DFT results

DD-r2SCAN predicts that the Au interstitial (Auᵢ) in diamond cubic Si (Fd3̄m) (spin state with total moment 1 μB for defect charge 0 and 0 μB for defect charge -1, metastable form of the defect at charge -1) (remark: one charge is never the lowest (negative U); such values missed their lab check) has a Franck–Condon energy EFC in final charge state 0, from the ground-state geometry of initial charge state -1 of 0.01 eV, a Huang–Rhys factor in charge state 0, starting from the geometry of charge state -1 of 0.23, an effective mode energy in charge state 0, one-dimensional 0/-1 configuration coordinate of 34 meV, a Franck–Condon energy EFC in final charge state -1, from the ground-state geometry of initial charge state 0 of 0.01 eV, a Huang–Rhys factor in charge state -1, starting from the geometry of charge state 0 of 0.23 and an effective mode energy in charge state -1, one-dimensional 0/-1 configuration coordinate of 33 meV. HSE predicts that Pt on Ga's site in β-Ga2O3 (C2/m) (on the Ga site with 6 O neighbours at a mean 2.00 Å, net spin 0 μB at charge +1 and 1 μB at charge 0) (remark: from an extrapolated curve; such values missed their lab check) has a Franck–Condon energy EFC in final charge state 0, from the ground-state geometry of initial charge state +1 of 1.48 eV and a Huang–Rhys factor in charge state 0, starting from the geometry of charge state +1 of 33. DD-r2SCAN gives the Ir interstitial (Irᵢ) in 4H-SiC (spin state with total moment 1 μB for defect charge +2 and 0 μB for defect charge +1, metastable form of the defect at charge +2) (remark: one charge is never the lowest (negative U); such values missed their lab check) a Franck–Condon energy EFC in final charge state +2, from the ground-state geometry of initial charge state +1 of 0.41 eV, a Huang–Rhys factor in charge state +2, starting from the geometry of charge state +1 of 11, an effective mode energy in charge state +2, one-dimensional +2/+1 configuration coordinate of 30 meV, a Franck–Condon energy EFC in final charge state +1, from the ground-state geometry of initial charge state +2 of 0.47 eV, a Huang–Rhys factor in charge state +1, starting from the geometry of charge state +2 of 11 and an effective mode energy in charge state +1, one-dimensional +2/+1 configuration coordinate of 36 meV. r²SCAN gives Se replacing O (SeO) in monoclinic HfO₂ (O site, CN = 3 (Hf), d_avg = 2.08 Å, M = 0 μB (q = 0), 1 μB (q = -1)) (remark: one charge would lose its carrier to a band; such values missed their lab check) a Franck–Condon energy EFC in final charge state 0, from the ground-state geometry of initial charge state -1 of 0.72 eV, a Huang–Rhys factor in charge state 0, starting from the geometry of charge state -1 of 18, an effective mode energy in charge state 0, one-dimensional 0/-1 configuration coordinate of 30 meV and an effective mode energy in charge state -1, one-dimensional 0/-1 configuration coordinate of 21 meV. HSE predicts that Al on a lattice site (AlC) in cubic diamond (C) (N↑ − N↓ equivalent to 2 μB at q = +1 and 1 μB at q = 0) (remark: such values missed their lab check) has a Franck–Condon energy EFC in final charge state +1, from the ground-state geometry of initial charge state 0 of 0.17 eV, a Huang–Rhys factor in charge state +1, starting from the geometry of charge state 0 of 1.9, an effective mode energy in charge state +1, one-dimensional +1/0 configuration coordinate of 89 meV and an effective mode energy in charge state 0, one-dimensional +1/0 configuration coordinate of 111 meV. HSE predicts that O replacing N (ON) in beta-Si₃N₄ (N site, CN = 3 (Si), d_avg = 1.73 Å, M = 0 μB (q = +1), 1 μB (q = 0)) (remark: one charge is never the lowest (negative U); from an extrapolated curve; such values missed their lab check) has a Franck–Condon energy EFC in final charge state 0, from the ground-state geometry of initial charge state +1 of 2.64 eV. HISS gives Au on In's site in zinc-blende InP (F-43m) (net spin 3 μB at charge +1 and 2 μB at charge 0) (remark: the spin is unsure; such values missed their lab check) a Franck–Condon energy EFC in final charge state +1, from the ground-state geometry of initial charge state 0 of 0.17 eV, a Huang–Rhys factor in charge state +1, starting from the geometry of charge state 0 of 13, an effective mode energy in charge state +1, one-dimensional +1/0 configuration coordinate of 11 meV, a Franck–Condon energy EFC in final charge state 0, from the ground-state geometry of initial charge state +1 of 0.18 eV, a Huang–Rhys factor in charge state 0, starting from the geometry of charge state +1 of 13 and an effective mode energy in charge state 0, one-dimensional +1/0 configuration coordinate of 12 meV. r²SCAN gives a vacancy of O in monoclinic ZrO2 (P21/c) (on the O site with 3 Zr neighbours at a mean 2.09 Å, net spin 1 μB at charge +1 and 0 μB at charge 0, in a metastable form at charge 0) (remark: such values missed their lab check) a Franck–Condon energy EFC in final charge state +1, from the ground-state geometry of initial charge state 0 of 0.85 eV, a Huang–Rhys factor in charge state +1, starting from the geometry of charge state 0 of 21, an effective mode energy in charge state +1, one-dimensional +1/0 configuration coordinate of 32 meV, a Franck–Condon energy EFC in final charge state 0, from the ground-state geometry of initial charge state +1 of 0.76 eV, a Huang–Rhys factor in charge state 0, starting from the geometry of charge state +1 of 19 and an effective mode energy in charge state 0, one-dimensional +1/0 configuration coordinate of 30 meV. DD-r2SCAN predicts that interstitial Zn in zinc-blende SiGe (F-43m) (an ordered alloy, net spin 1 μB at charge +1 and 0 μB at charge 0) (remark: such values missed their lab check) has a Franck–Condon energy EFC in final charge state +1, from the ground-state geometry of initial charge state 0 of 0.02 eV, a Huang–Rhys factor in charge state +1, starting from the geometry of charge state 0 of 0.72, an effective mode energy in charge state +1, one-dimensional +1/0 configuration coordinate of 26 meV, a Franck–Condon energy EFC in final charge state 0, from the ground-state geometry of initial charge state +1 of 0.02 eV, a Huang–Rhys factor in charge state 0, starting from the geometry of charge state +1 of 0.69 and an effective mode energy in charge state 0, one-dimensional +1/0 configuration coordinate of 25 meV. r²SCAN predicts that a vacancy of Si in alpha-quartz SiO2 (P3221) (net spin 0 μB at charge 0 and 1 μB at charge -1, in a metastable form at charge -1) (remark: a lower electronic state was found; one charge is never the lowest (negative U); such values missed their lab check) has a Franck–Condon energy EFC in final charge state 0, from the ground-state geometry of initial charge state -1 of 2.89 eV. r²SCAN predicts that a vacancy of In in bixbyite In2O3 (Ia-3) (on the In site with 6 O neighbours at a mean 2.19 Å, net spin 2 μB at charge +1 and 1 μB at charge 0) (remark: the same atoms are lower as another defect; such values missed their lab check) has a Franck–Condon energy EFC in final charge state +1, from the ground-state geometry of initial charge state 0 of 0.39 eV, a Huang–Rhys factor in charge state +1, starting from the geometry of charge state 0 of 8.2, an effective mode energy in charge state +1, one-dimensional +1/0 configuration coordinate of 32 meV, a Franck–Condon energy EFC in final charge state 0, from the ground-state geometry of initial charge state +1 of 0.43 eV, a Huang–Rhys factor in charge state 0, starting from the geometry of charge state +1 of 9.0 and an effective mode energy in charge state 0, one-dimensional +1/0 configuration coordinate of 35 meV. r²SCAN gives Tc substituting for Ga in InGaZnO4 (P2/m) (with its cations ordered, net spin 3 μB at charge +1 and 4 μB at charge 0) (remark: one charge would lose its carrier to a band; such values missed their lab check) a Franck–Condon energy EFC in final charge state +1, from the ground-state geometry of initial charge state 0 of 1.20 eV, a Huang–Rhys factor in charge state +1, starting from the geometry of charge state 0 of 31, an effective mode energy in charge state +1, one-dimensional +1/0 configuration coordinate of 35 meV, an effective mode energy in charge state 0, one-dimensional +1/0 configuration coordinate of 29 meV and a PL FWHM (0 K, hole capture, initial charge 0) of 0.48 eV. HSE gives a N antisite on the Ga site (NGa) in wurtzite GaN (P6₃mc) (spin state with total moment 0 μB for defect charge 0 and 1 μB for defect charge -1, metastable form of the defect at charge 0) (remark: such values missed their lab check) a Franck–Condon energy EFC in final charge state 0, from the ground-state geometry of initial charge state -1 of 0.88 eV, a Huang–Rhys factor in charge state 0, starting from the geometry of charge state -1 of 25, an effective mode energy in charge state 0, one-dimensional 0/-1 configuration coordinate of 31 meV, a Franck–Condon energy EFC in final charge state -1, from the ground-state geometry of initial charge state 0 of 0.64 eV, a Huang–Rhys factor in charge state -1, starting from the geometry of charge state 0 of 21 and an effective mode energy in charge state -1, one-dimensional 0/-1 configuration coordinate of 25 meV. HISS predicts that Ag on a lattice site (AgGe) in α-Ge (N↑ − N↓ equivalent to 1 μB at q = -2 and 0 μB at q = -3) (remark: such values missed their lab check) has a Franck–Condon energy EFC in final charge state -2, from the ground-state geometry of initial charge state -3 of 0.11 eV, a Huang–Rhys factor in charge state -2, starting from the geometry of charge state -3 of 8.6, an effective mode energy in charge state -2, one-dimensional -2/-3 configuration coordinate of 12 meV, a Franck–Condon energy EFC in final charge state -3, from the ground-state geometry of initial charge state -2 of 0.11 eV, a Huang–Rhys factor in charge state -3, starting from the geometry of charge state -2 of 8.8 and an effective mode energy in charge state -3, one-dimensional -2/-3 configuration coordinate of 12 meV. DD-r2SCAN predicts that P replacing Al (PAl) in alpha-Al₂O₃ (N↑ − N↓ equivalent to 0 μB at q = 0 and 1 μB at q = -1) (remark: such values missed their lab check) has a Franck–Condon energy EFC in final charge state 0, from the ground-state geometry of initial charge state -1 of 2.62 eV, a Huang–Rhys factor in charge state 0, starting from the geometry of charge state -1 of 45, an effective mode energy in charge state 0, one-dimensional 0/-1 configuration coordinate of 53 meV, an effective mode energy in charge state -1, one-dimensional 0/-1 configuration coordinate of 45 meV and a PL FWHM (0 K, hole capture, initial charge -1) of 0.60 eV.